Computed values

SevenNet-l3i5+D3(BJ) (machine-learned potential) predicts that K2CaI3Br in Cm has an aggregate shear-wave velocity V_S of 1.458 km/s and a Debye temperature (elastic) of 144.4 K. PET-MAD-S 1.6 (machine-learned potential) predicts that Ti8ZnCd in Cmmm has an aggregate shear-wave velocity V_S of 2.642 km/s and a Debye temperature (elastic) of 340.7 K. DFT-PBEsol gives YInO3 in Pnma an aggregate shear-wave velocity V_S of 2.981 km/s and a Debye temperature (elastic) of 425.4 K. DFT-PBEsol predicts that monoclinic nickel diphosphide has an aggregate shear-wave velocity V_S of 3.897 km/s and a Debye temperature (elastic) of 532.1 K.